First-principles data

DFT (PBEsol) predicts that the (11-20) surface of HfTi2 (P-6m2) (7.0 Å film) has an average nearest-neighbour interatomic distance of 2.727 Å, a film thickness measured between the outermost atomic centers of 4.692 Å and a minimum nearest-neighbour distance of 2.608 Å.
DFT (LDA) gives Cl substituting for S (site 3 of 4) in HfSnS4 (P3m1) (1 in 16) (remark: doubtful) a net μ_spin per cell of 0.290 μ_B and a highest spin magnetic moment among all atomic sites of 0.042 μ_B.
PBE+D2 predicts that an indium atom occupying a zinc lattice site (InZn) in LiZnSb (Cmc21) (1 out of 8) has a theoretical occupied-unoccupied gap of 0.000 eV.
DFT (PBEsol) predicts that Tl3AsSe2S (Cm) has an effective mass of electrons of 0.28 m_e.
DFT (r2SCAN) gives CoTiF6 (Fm-3m) (remark: not the ground state) a DOS within ~0.4 eV of E_F of 0.493 states/eV per atom, a spin polarization near the Fermi level of -100 % and a highest spin magnetic moment among all atomic sites of 2.661 μ_B.
DFT (PBEsol) gives a (001)-oriented SnGe2 surface (C2/m) (hydrogen-terminated film, 10.8 Å thick) a CBM depth below vacuum of 4.04 eV.
PET-OMAD-S (machine-learned potential) gives In2AlPSb2 (Cm) (remark: without LO-TO splitting) a highest-frequency Γ mode without LO–TO splitting of 400 1/cm.
DFT (LDA) gives an indium atom occupying a tin lattice site (InSn) (site 1 of 2) in Ag5HgSn2 (Pm) (1 out of 8) (remark: doubtful: it includes the strain energy of another functional's geometry) an energy of substitution of -0.39 eV.
PW91 predicts that a neutral N vacancy (site 3 of 4) in ZnIn6GeN8 (P3m1) (32-atom cell, from the pure elements) (remark: doubtful: it includes the strain energy of another functional's geometry) has a defect formation enthalpy ΔH_f of 1.06 eV.
rVV10 gives LiCuClBr (P3m1) a theoretical energy band gap of 1.20 eV.
DFT (PBEsol) gives AgBiOTe (P4/nmm) a lowest Γ-point phonon frequency excluding acoustic modes (imaginary reported as negative) of 41.98 1/cm.
PET-OMat-S (machine-learned potential) predicts that a neutral missing phosphorus atom (VP) (next to 3 Mo, 2 Ta and 1 W) in TaWMo2P4 (Amm2) (24-atom cell, μ_i = μ_i(pure element)) has a defect formation enthalpy ΔH_f of 3.26 eV.
PET-OMat-S (machine-learned potential) gives a (010)-oriented Mg2SnO4 surface (Pbam) (4.9 Å thick layer) a surface energy γ of 0.95 J/m2.
RPBE predicts that a neutral interstitial boron atom (B_{i}) in hcp Ir (P63/mmc) (periodic cell with 36 atoms) has a DOS within ~0.4 eV of E_F of 1.137 states/eV per atom.
Experimentally, bulk In2Ge2O7 (C2/m) has a band gap of 4.43 eV. HSE06@PBE predicts that a (110)-oriented thortveitite-type In2Ge2O7 surface (C2/m) (15.7 Å thick layer) has a theoretical direct band gap of 3.623 eV.
DFT (PBEsol) predicts that Sn4SSe7 (C2) has a theoretical energy band gap of 1.29 eV.